Compound & Case & Functional & Remark & ΔE$_{B}$(Ga 1s, initial state) with respect to the pristine-film Ga average [eV] & Initial-state Ga 1s core-level shift (CLS) from the same atom's binding energy in the pristine structure [eV] \\
\hline
non-crystalline Ga-Zn oxide of metal composition Ga:Zn = 5:1 & Ga atom (bonded to 6 O; 3.69 Å from the defect) at interstitial H (charge -1; as a hydroxyl; nearest metals Ga at 2.4 Å, Ga at 2.5 Å, Ga at 2.6 Å, Ga at 3.1 Å and Ga at 3.2 Å) & r²SCAN & not checked against measurements; a learned potential made the glass; metals trap two of the electrons; includes a lasting rearrangement of the glass; without the cell's charged background, about 0.2 eV higher per unit of positive charge; with the core hole its sign may differ & 0.10 & 0.22 \\
a-Ga$_{2}$O$_{3}$ & Ga atom (bonded to 4 O; to 5 O without the defect; 2.63 Å from the defect) at an O vacancy holding one H (charge -1; as H on metal; the missing O was bonded to 3 Ga; nearest metals Ga at 1.4 Å, Ga at 1.5 Å, Ga at 2.6 Å, Ga at 2.8 Å and Ga at 3.4 Å) & r²SCAN & not checked against measurements; a learned potential made the glass; the structure isn't a minimum in HSE06; metals trap two of the electrons; without the cell's charged background, about 0.2 eV higher per unit of positive charge; with the core hole its sign may differ & 0.46 & 0.27 \\
non-crystalline Ga-Zn oxide of metal composition Ga:Zn = 2:1 & Ga atom (bonded to 5 O; to 4 O without the defect; 3.34 Å from the defect) at an O vacancy (charge 0; the missing O was bonded to 2 Ga and 1 Zn; nearest metals Zn at 1.5 Å, Ga at 1.6 Å, Ga at 1.8 Å, Ga at 3.1 Å and Ga at 3.3 Å) & r²SCAN & not checked against measurements; a learned potential made the glass; with the core hole its sign may differ & -0.39 & -0.29 \\
non-crystalline Ga-Zn oxide of metal composition Ga:Zn = 1:2 & Ga atom (with a share of the trapped electrons; neighbours O at 1.92, 1.92 and 1.98 Å; nearest metal Zn at 2.62 Å; 3.78 Å from the defect) at an O vacancy holding one H (charge -1; as H on metal; the missing O was bonded to 4 Zn; nearest metals Zn at 1.7 Å, Zn at 2.0 Å, Zn at 2.3 Å, Zn at 2.7 Å and Zn at 3.3 Å) & r²SCAN & not checked against measurements; a learned potential made the glass; it may ionize in a larger cell; metals trap two of the electrons, and in HSE06 such forms are almost never as stable as charge +1; includes a lasting rearrangement of the glass; without the cell's charged background, about 0.2 eV higher per unit of positive charge; with the core hole its sign may differ & -0.46 & -0.67 \\
non-crystalline In-Ga oxide of metal composition In:Ga = 1:5 & Ga atom (bonded to 5 O; 3.71 Å from the defect) at interstitial H (charge -1; as H on metal; nearest metals Ga at 1.7 Å, In at 1.8 Å, Ga at 2.3 Å, In at 2.8 Å and Ga at 3.6 Å) & r²SCAN & not checked against measurements; a learned potential made the glass; usually not the lowest form at this charge; without the cell's charged background, about 0.2 eV higher per unit of positive charge; with the core hole its sign may differ & 0.57 & -0.20 \\
non-crystalline In-Ga oxide of metal composition In:Ga = 1:2 & Ga atom (bonded to 5 O; to 4 O without the defect; 2.54 Å from the defect) at interstitial H (charge +1; as a hydroxyl; nearest metals Ga at 2.2 Å, Ga at 2.4 Å, Ga at 2.5 Å, In at 2.9 Å and Ga at 3.3 Å) & r²SCAN & not checked against measurements; a learned potential made the glass; without the cell's charged background, about 0.2 eV higher per unit of positive charge; with the core hole its sign may differ & 0.15 & -0.11 \\
amorphous In-Ga-Zn-O (In:Ga:Zn = 2:3:1) & Ga atom (neighbours O at 1.84, 1.86, 1.87 and 1.94 Å; H at 1.89 Å; nearest metal In at 3.02 Å; 1.89 Å from the defect) at interstitial H (charge -1; as H on metal; nearest metals Ga at 1.9 Å, Ga at 2.0 Å, In at 2.0 Å, Zn at 2.6 Å and In at 3.3 Å) & r²SCAN & not checked against measurements; a learned potential made the glass; usually not the lowest form at this charge; without the cell's charged background, about 0.2 eV higher per unit of positive charge; with the core hole its sign may differ & 0.22 & -0.08 \\
amorphous InGaZnO4 & Ga atom (bonded to 4 O; 2.92 Å from the defect) at an O vacancy (charge +2; the missing O was bonded to 2 Ga and 1 Zn; nearest metals Zn at 2.1 Å, Ga at 2.4 Å, Zn at 2.9 Å, Ga at 2.9 Å and In at 3.1 Å) & r²SCAN & not checked against measurements; a learned potential made the glass; without the cell's charged background, about 0.2 eV higher per unit of positive charge; with the core hole its sign may differ & 0.35 & 0.45 \\